harmonic transition-state theory on rev-vdW-DF2 predicts that the reaction H2* → 2 H* on Ru(0001) precovered with 3.9 C2H5 per nm² (1.02 nm² cell) (remark: this method missed its lab check on clean surfaces' barriers; any barrier to entering the layer is left out) has a log10 of the reaction probability per collision from the gas (300 °C, if the layer doesn't block it) of 0.0. harmonic transition-state theory on optB88-vdW//rev-vdW-DF2 predicts that the reaction Rh(EtCp)(cod)* → Rh(cyclo[CCH2CH2CHCHCH2CH2CH])(EtCp)* + H* on Rh(100) (cod: 1,5-cyclooctadiene) (remark: the same calculation in rev-vdW-DF2 missed its lab check on barriers; the path may rise further; only an estimate, as no saddle converged; further bonds break past the saddle) has a log10 of the reaction probability per collision from the gas (300 °C) of 0.0. harmonic transition-state theory on RPBE//rev-vdW-DF2 predicts that the reaction MoF6* → MoF5* + F* on Mo(110) precovered with 10.7 CO per nm² (1.12 nm² cell) (remark: any barrier to entering the layer is left out; may be too fast, as any rise to the separated fragments isn't counted) has a log10 of the reaction probability per collision from the gas (300 °C, if the layer doesn't block it) of -25.9. harmonic transition-state theory on RPBE//rev-vdW-DF2 gives CH3CH2OH(ad) → CH2CH2OH(ad) + H(ad) on Cp/Ir(111) (Cp precoverage 1.9 × 10¹⁴ cm⁻²) (cell cross-section 1.61 nm^2) (remark: the layer has a lower arrangement that the search missed; any barrier to entering the layer is left out) a log10 of the reaction probability per collision from the gas (300 °C, if the layer doesn't block it) of -16.3.